Cu5AgCo (P1), substitutional Fe impurity at the Cu site (next to 1 Ag, 1 Co and 10 Cu), 1 in 20 by HISS => density of states within about 0.4 eV of the Fermi energy 0.236 states/eV per atom, spin polarization ratio near the Fermi energy -5.51 %, net spin magnetisation per cell 3.549 μB, maximum local spin moment 3.551 μB
TiHf5N6 (P2/m), neutral missing Hf atom (site 3 of 3), 24-atom cell by DFT (PBEsol) => density of states within about 0.4 eV of the Fermi energy 0.292 states/eV per atom